{"compound": "Ge3Se", "space_group": "Cmcm", "method": "DFT (r2SCAN)", "calculated energy gap [eV]": 0.00}
{"compound": "ordered Sn0.5Si0.375Ge0.125", "space_group": "P3m1", "system": "(0001) biaxial strain, ε = +0.75%", "method": "hybrid DFT (HSE06)", "calculated energy gap [eV]": 0.67}
{"compound": "ZrTaGeSn", "space_group": "P3m1", "method": "DFT (r2SCAN)", "theoretical density [g/cm3]": 9.119, "mean nearest-neighbour distance [Å]": 2.687, "length of lattice vector a [Å]": 3.779, "cell parameter along the c axis [Å]": 27.30, "avg. NN distance at the Ge site (6 neighbors) [Å]": 2.622}
{"compound": "ordered Hg0.75Zn0.25Te", "space_group": "Pmm2", "method": "HSEsol", "remark": "doubtful: it includes the strain energy of another functional's geometry", "ΔE relative to the I-42m configuration [meV per atom]": 2.484}